We ran r²SCAN, with the LDA for the positron on pyrochlore Gd₂Mo₂O₇ and found that its bulk positron lifetime is 146.3 ps.

We ran DFT (r2SCAN) on BaCaSn in Pnma, orthorhombic and found that its heat of formation is -0.82 eV atom⁻¹.

We ran r²SCAN+U on Ca₃CuFe₁₂O₄₈Ti₁₆ in P1, triclinic and found that its cell volume per atom is 10.4 Å³/atom.

We ran DFT-PBEsol on HfN₂Ti₃ in Amm2, orthorhombic and found that its mass density is 7.57 g/cm³, its energy above the lowest-energy combination of other phases is 27 meV/atom and its electronic density of states at the Fermi level N(EF) is 0.47 per eV per atom.

We ran hybrid DFT (HSE06) on Ti2SnO6 in P-31m and found that its calculated E_gap is 3.53 eV.

When ScPtSi in Pnma is calculated with DFT-PBEsol, the shear modulus G is 65 GPa and the modulus of elasticity in tension is 171 GPa.

We ran r²SCAN+rVV10 on AsP₃Sn₂Zn₂ in C2, monoclinic and found that its heat of formation is -0.26 eV atom⁻¹.

When the (112) surface of LaLu7Bi8O32 in I4 is calculated with DFT (r2SCAN) (remark: may be polar), the specific surface energy is 1.10 J/m^2.

We ran DFT (r2SCAN) on KMo3Se3 in P63/m and found that its shear modulus G is 20 GPa and its modulus of elasticity in tension is 51 GPa.

When Zr4BN3 in Pm-3m is calculated with DFT-PBEsol, the heat of formation is -1.64 eV atom⁻¹.

We ran r²SCAN+rVV10 on a (111) slab of O₄SbSc in Pbcn, orthorhombic and found that its specific surface energy is 1.27 J/m^2.

When ScNi4Au in F-43m is calculated with DFT (r2SCAN), the cell volume per atom is 12.9 Å³/atom.

We ran DFT (r2SCAN) on a (100) slab of defect chalcopyrite Ga₂Te₄Zn in I-4, tetragonal and found that its specific surface energy is 0.40 J/m^2.

We ran DFT (r2SCAN) on InNi₂Zr in P6₃/mmc, hexagonal and found that its mass density is 8.45 g/cm³, its crystal binding energy relative to isolated atoms is 4.77 eV atom⁻¹ and its electronic density of states at the Fermi level N(EF) is 0.622 per eV per atom.

When BaRh₅Sb₃ in Cmcm, orthorhombic is calculated with DFT (r2SCAN), the mass density is 9.16 g/cm³, the energy above the lowest-energy combination of other phases is -17 meV/atom, the crystal binding energy relative to isolated atoms is 4.70 eV atom⁻¹ and the electronic density of states at the Fermi level N(EF) is 0.49 per eV per atom.

When GaSi₆₄ in P-43m, cubic is calculated with DFT (r2SCAN), the heat of formation is 0.05 eV atom⁻¹.

When K₃O₆Te₂Tl in P-3, trigonal is calculated with hybrid DFT (HSE06), the calculated Eg (direct) is 4.12 eV and the calculated Eg (with SOC) is 3.44 eV.

We ran DFT (r2SCAN) on O as a dilute alloying solute in C₂TaTi in P4/mmm, tetragonal and found that its heat of solution of oxygen on the carbon sublattice is -4.34 eV, its solution energy of O on the C site at saturation is 0.13 eV and its volume change per O atom substituting for C is 0.4 Å³.

We ran r²SCAN+D4 on BiTbTe₃ in R3m, rhombohedral (remark: 4f moments left out) and found that its net spin moment is 0.00 μ_B/atom.

When As₂Ba₂MnO₂Zn₂ in I4/mmm, tetragonal is calculated with DFT (r2SCAN) (remark: the magnetic order is undecided), the max. atomic moment is 3.99 Bohr magnetons, the magnetization is 0.00 T, the magnitude of the spin polarisation of the Fermi-level density of states is 0.00 % and the FM stabilisation energy against the most favourable competing order is -3 meV per magnetic atom.

We ran DFT (r2SCAN) on AlO₄Ru in P2₁/c, monoclinic and found that its mass density is 5.43 g/cm³, its energy above the lowest-energy combination of other phases is 7 meV/atom and its crystal binding energy relative to isolated atoms is 5.53 eV atom⁻¹.

We ran DFT (r2SCAN) on InLa₆Si₂ in Immm, orthorhombic and found that its mean energy for a set of vacant lattice sites is 1.25 eV.

We ran hybrid DFT (HSE06) on a neutral O vacancy in Cd2Ti3O8 in C2/m and found that its change in total supercell magnetisation on introducing a vacancy is 0.00 Bohr magnetons.

When KLiO₂Zn in C2/m, monoclinic is calculated with DFT (r2SCAN), the heat of formation is -1.71 eV atom⁻¹.

We ran DFT (r2SCAN) on CoSc₂ in I4/mmm, tetragonal (spin-restricted) and found that its mass density is 4.40 g/cm³ and its electronic density of states at the Fermi level N(EF) is 1.034 per eV per atom.

We ran r²SCAN+rVV10 on In₂₄RuS₃₆Si₁₁ in P1, triclinic and found that its mass density is 4.06 g/cm³, its energy above the lowest-energy combination of other phases is 134 meV/atom and its crystal binding energy relative to isolated atoms is 3.80 eV atom⁻¹.

When AsCs₂P₂ in Fmmm, orthorhombic is calculated with r²SCAN+rVV10, the mass density is 3.69 g/cm³, the energy above the lowest-energy combination of other phases is 13 meV/atom and the crystal binding energy relative to isolated atoms is 2.94 eV atom⁻¹.

We ran DFT-PBEsol on a (105) slab of As₂Sc₃Se in Immm, orthorhombic and found that its WF is 3.58 eV.

When CoTi₅ in Cmcm, orthorhombic is calculated with DFT (r2SCAN), the mass density is 5.19 g/cm³, the energy above the lowest-energy combination of other phases is 93 meV/atom, the crystal binding energy relative to isolated atoms is 4.73 eV atom⁻¹ and the electronic density of states at the Fermi level N(EF) is 1.09 per eV per atom.

We ran r²SCAN+rVV10 on Sc₄SeTe₃ in Cmmm, orthorhombic and found that its elongation of the equilibrium crystal habit is 1.01, its equilibrium morphology flatness is 1.09, its largest {hkl} Wulff area fraction is 61 %, its weighted surface energy of the Wulff shape is 0.594 J/m^2, its formation energy ΔEf for a 5 nm crystallite is -1.298 eV atom⁻¹ and its sphericity of the Wulff shape is 0.81.

When the (001) surface of KNaPrNbO5 in P4/nmm is calculated with DFT (r2SCAN) (remark: 4f levels left out), the E_vac − E_VBM is 4.34 eV.

We ran DFT (r2SCAN) on Ag₄Ba₃Sn₄ in Immm, orthorhombic and found that its heat of formation is -0.44 eV atom⁻¹.